Task: estimate the r2SCAN+rVV10 result for the band of the Si-O stretch of O bonded to Hf and Si (mixed with the rock of CH3 bonded to C; one mode per cell) at the reacting site after the step O-HfCl3* + iPrOH → O-HfCl2(OiPr)* + HCl (earlier: HfCl4 binds at O-H and loses Cl as HCl) on hydroxylated α-cristobalite SiO2(101) (single silanols, 4.9 OH/nm²) (lateral cell size 1.6 nm²) (remark: not checked against measurements; the product may have lower forms).
Answer: surface-normal component of the infrared intensity per cell 99 km/mol

Q: What does DFT (PBEsol) give for the band of the rock of CH3 bonded to Si (the highest in wavenumber of 3 such; 3 modes per cell) at the reacting site after the step O-H* + SiMe3(NMe2) → O-SiMe3* + HNMe2 on hydroxylated α-Al2O3(1-102), with 4.1 terminal OH and 4.1 bridging OH per nm² (1.2 nm² cell) (remark: not checked against measurements; the product may have lower forms; rough, from few k-points)?
A: The total in-plane IR intensity per cell (both components added) is 300 km/mol.